Calculated properties

derived from Eliashberg theory (on r²SCAN's linear response, with PBEsol's spin-orbit correction) run on Ti4TaN5 (space group R3m, #160) finished: pair-breaking current density in the absence of defects = 35 MA/cm²